DFT results

* GeS(001) covered by MnSb(10-10): r2SCAN+rVV10 (remark: this method failed a lab check: work of separation) ideal work of separation (W_sep) 0.417 J m-2